Simulation summary

Calculations on a (110) slab of Co<sub>2</sub>TaTi in P4/mmm (4.0 Å thin film) with PBEsol yield a density of states within about 0.2 eV of the Fermi level of 0.993 states/eV per atom. Calculations on the (11-20) surface of In4PAs3 in R-3m (9.9 Å film) with MS0 yield a density of states within about 0.2 eV of the Fermi level of 0.392 states/eV per atom.